Simulation summary

Ti2PtNiSi4 (Pm)
functional: DFT-r2SCAN
remark: doubtful: it includes the strain energy of another functional's geometry
E_form: -0.49 eV atom⁻¹